compound; symmetry; case; functional; bulk modulus [GPa]
Cd5Hg2STe6; Cm; -; PET-OMat-S+D3(BJ) (machine-learned potential); 41
K2MnBr4; I4/mmm; on the lattice of Rb2MnBr4; HSE06 hybrid DFT; 13
Zr3NbAl2C2; P-3m1; ordered, space group P-3m1, 17% unlike pairs; MACE-MPA-0 (machine-learned potential); 137
W2IrPtNi2; P4mm; -; HSE06 hybrid DFT; 281